Formula & Space group & System & Functional & Remark & Result \\
\hline
La$_5$YAu$_4$Ga$_2$ & I4mm, tetragonal & - & PBEsol & - & cell volume per atom 25.0 Å3/atom \\
Cs2LiInI4 & P2/m & - & mBEEF & doubtful: it relaxed to a cell whose proportions differ from the given one's by over 8% & m$_e$* 0.75 m0 \\
In3AlPSb3 & R3m & on the lattice of Ga3AlPSb3 & r²SCAN & - & density of electronic states g(E) within roughly 0.2 eV on either side of the Fermi level 0.021 states/eV per atom \\
ordered Mg$_{0.5}$Cd$_{0.25}$Zn$_{0.25}$Se & R3m, rhombohedral & - & PBEsol+D3(BJ) & - & ΔE$_f$ -0.89 eV/atom \\
K$_2$BeGeTe$_4$ & I$\bar{4}$, tetragonal & +3% equibiaxial strain in (001) & DD-r²SCANH & - & calculated electronic band gap 1.73 eV \\
ordered Rb$_{0.5}$K$_{0.5}$ScS$_2$ & P$\bar{6}$m2, hexagonal & - & HLE17 & - & hole conductivity effective mass (directional harmonic mean) 0.726 m0 \\
LaPt$_2$Al$_3$ & P6/mmm, hexagonal & - & HSE06 & - & cell volume per atom 18.5 Å3/atom \\
PbSi$_4$O$_9$ & C2, monoclinic & - & DD-PBE0 & - & calculated electronic band gap 6.13 eV \\